compound & space group & case & method & remark & result \\
\hline
Sc2RuPd & P4/mmm & - & HSE & - & K$_0$ 135 GPa \\
AcCsF$_4$ & P4/mmm & - & PBEsol+SOC & - & K$_0$ 51 GPa \\
Rh3NiGa2 & P-3m1 & +2.25% shear strain between [0001] and [11-20] & HSE & - & magnetic moment per atom 0.31 μ_B/atom \\
AlAsSeZn & R3m & under biaxial strain of -1.5% in the (0001) plane, other dimensions fixed & B3LYP & - & theoretical E$_g$^dir 2.907 eV \\
ordered In$_{0.4}$Al$_{0.6}$As & I$\bar{4}$m2 & external pressure of 1 GPa & HSE & - & theoretical E$_g$^dir 1.771 eV \\
AsCuO$_4$Pb & P$\bar{1}$ & under biaxial strain of +1.5% in the (001) plane, other dimensions fixed & DD-r²SCANH & - & theoretical E$_g$^dir 4.208 eV \\
Br$_3$ClS$_4$TiZr & P1 & - & vdW-DF-C09 & - & conduction-band effective mass 2.70 mₑ \\
CuPtSn$_2$Sr & I$\bar{4}$m2 & - & optB88-vdW & doubtful: it includes the strain energy of another functional's geometry & ΔH$_f$ -0.53 eV per atom \\